Q: What does r2SCAN+rVV10 give for an unsupported (11-20) slab of corundum-type α-Ga2O3 (space group R-3c) containing 4 cation layers (hkl relative to a 5.0 Å × 5.0 Å × 13.4 Å cell, unpassivated) (remark: not checked against measurements; it may have no barrier to the lower form; only metastable)?
A: The effective coordination number in cation layer 1 (counted from the face with the higher vacuum level) is 4.4, the effective coordination number in cation layer 2 (counted from the face with the higher vacuum level) is 5.6, the effective coordination number in cation layer 3 (counted from the face with the higher vacuum level) is 5.3 and the effective coordination number in cation layer 4 (counted from the face with the higher vacuum level) is 4.3.

Task: estimate the r2SCAN ΔSCF on HSE06 geometries result for a Si atom (bonded to 3 O at 1.61 to 1.65 Å and 1 N at 1.74 Å; 2.2 Å from the defect's centre; 1.1 Å into the amorphous SiO2 from the interface at the N face (000-1) of GaN) at interstitial H (charge +1; 2.4 Å into the amorphous SiO2 from the interface at the N face (000-1) of GaN) in a stack of SiO2 on the polar planes of GaN (remark: atoms' shifts narrowly missed their lab check; one small model of the interface; the frozen core made Si's shifts 12% too large in test molecules).
Answer: core-level Si 2p binding-energy shift (relative to the mean line inside the amorphous SiO2 without the defect) 0.59 eV

Q: What does rev-vdW-DF2 on r2SCAN+rVV10 geometries give for the reaction Sc-O + H2O → Sc-OH + H-O of one molecule with one Sc-O bond in a-Sc2O3 (single reaction site picked for a low TS: breaking bond 2.02 Å, first shell of attacked Sc 6 O, first shell of leaving O 3 Sc, angles to the bond at leaving atom 98° and 123°) (remark: not checked against measurements; a learned potential made the glass; other bonds change too; the search is unsure in glasses with a metal)?
A: The energy of the molecule beside the bond before it reacts (relative to the free gas and the empty glass) is 0.04 eV.

Task: estimate the PBE0-D3(BJ)//ωB97X-D3(BJ) result for the POF + O⁻ channel of DEA to gaseous PO2F (remark: not checked against measurements).
Answer: thermochemical threshold energy at 0 K 3.30 eV

Task: estimate the r2SCAN result for an O atom (bonded to 4 Zn; 3.12 Å from the defect) at interstitial H (charge +1; as a hydroxyl; nearest metals Zn at 2.6 Å, In at 2.7 Å, In at 2.7 Å, In at 2.9 Å and Zn at 2.9 Å) in a-In–Ga–Zn–O with cation ratio In:Ga:Zn = 5:1:6 (remark: not checked against measurements; a learned potential made the glass; without the cell's charged background, about 0.2 eV higher per unit of positive charge; with the core hole its sign may differ).
Answer: initial-state O 1s binding-energy shift (relative to its element's mean in the defect-free film) -0.01 eV and initial-state O 1s binding-energy shift (relative to the same atom without the defect) -0.24 eV

Q: What does ωB97M-V//ωB97X-D3(BJ) give for gaseous GaCl2(dmae) (name: dichloro(2-dimethylaminoethoxo)gallium)?
A: The change in the cation's energy on relaxing from the neutral's geometry is -0.62 eV.

Q: What does r2SCAN+rVV10 give for a Cl atom (bonded to Hf of the surface; accepting an H bond from O) of reacted SiMe3Cl (split into C3H9Si (on O) and Cl (on Hf)) on hydroxylated monoclinic HfO2(-111) surface (2.3 terminal OH/nm², 2.3 bridging OH/nm²) (at a coverage of 0.76/nm²) (remark: other products may be lower)?
A: The bond length Cl-Hf (to the surface) is 2.52 Å, the hydrogen-bond length from H to its acceptor (accepted from O) is 2.26 Å and the height above the adsorbate-free surface's top heavy atom is 0.5 Å.

Q: What does r2SCAN give for an O atom (bonded to 2 In and 1 Ga at 1.84 to 2.12 Å) in amorphous indium gallium oxide with an atomic In:Ga ratio of 1:1 (no defects, quench #3) (remark: such values missed their lab check; a learned potential made the glass)?
A: The quadrupole coupling C_Q of ¹⁷O is 3.75 MHz and the field-gradient asymmetry η is 0.14.

Task: estimate the r2SCAN+rVV10 result for the reaction WF6 → WF5* + F* at a full inhibitor layer of acetic acid (bound by AcOH → C2H3O2* + ½ H2; 5.6 per nm²) on TiN(100) (clean surface) (1.78 nm² of surface per supercell) (remark: not checked against measurements; from a constrained structure, not a true saddle; its electronic state is in doubt; other bonds change too; the adsorbed precursor is ionized, so this holds only at about one per cell; the inhibitors move aside, over an unknown barrier).
Answer: activation barrier (from the adsorbed state) 0.72 eV

Task: estimate the HISS result for Cl_O in amorphous In-Zn oxide (In:Zn = 1:3) (fourfold oxygen site, Zn–O bonds of 1.92, 1.96, 1.99 and 2.02 Å before substitution, ε_F at the CBM, ½Cl2 and ½O2 as references) (remark: a learned potential made the glass; not checked against measurements; one site in one model; includes a lasting rearrangement of the glass).
Answer: formation energy (charge +1) 0.87 eV

Task: estimate the ωB97M-V without VV10//ωB97X-D3(BJ) result for gaseous Co(CO)(NO)(PH3) (name: carbonyl(nitrosyl)(phosphine)cobalt) (remark: spin-contaminated).
Answer: dipole moment 4.55 D

Q: What does PBE0-D3(BJ)//ωB97X-D3(BJ) give for the gas-phase ion-pair formation e⁻ + Rh(OMe)2 → Rh(OMe)⁺ (rearranged) + OCH3⁻ + e⁻ (remark: not checked against measurements)?
A: The thermochemical threshold energy at 0 K is 8.75 eV.

Q: What does r2SCAN on HSE06 geometries give for the complex formed by a Ge dopant on a Si site and an O dopant on a N site in β-Si3N4 [P63/m] (charge 0, spin 1/2, on the N site with 3 Si at a mean 1.73 Å, about Cs symmetry, nucleus: N with 3 Si at 1.74 Å, 3.76 Å from the atom with the most spin) (remark: this charge is never the stable one)?
A: The quadrupole coupling eQVzz/h of ¹⁴N is -2.33 MHz and the net spin on the atom (in its Voronoi cell) is 0.021 electrons.

Task: estimate the HISS result for a Cu dopant on an In site in bixbyite In2O3 [Ia-3] (In site with 6 O ligands, mean bond length 2.18 Å, net spin moment 3 μB when the charge is +1 and 2 μB when it is 0) (remark: the spin is unsure; such values missed their lab check).
Answer: vertical emission energy if radiative (electron capture at charge +1) 1.51 eV

Task: estimate the r2SCAN result for CeO2 [Fm-3m] (fluorite-type structure, in shear on (001) along [110], other stresses relaxed) (remark: past the first instability in r2SCAN).
Answer: strain energy (at 24.5% shear strain) 121.6 meV/atom, strain energy (at 28% shear strain) 152.3 meV/atom, strain energy (at 29.8% shear strain) 168.0 meV/atom, strain energy (at 31.5% shear strain) 182.9 meV/atom and strain energy (at 35% shear strain) 211.7 meV/atom

Task: estimate the r2SCAN result for tungsten at the coincidence-lattice interface of molybdenum (110) with the nitrogen-terminated (0001) face of WC-type TaN (one solute per 1.05 nm² of interface, lattice-matched at 15:14 surface cells with a 0.4° twist, mismatch strain of 1.4% and -0.7% taken up by TaN) (remark: not checked against measurements; an idealized interface, with no sites tried inside the TaN; may not be fully relaxed; the fracture surfaces are metastable).
Answer: free-surface segregation energy from a substitutional site in bulk Mo (negative if bound) (solute on the Mo fracture surface) 0.01 eV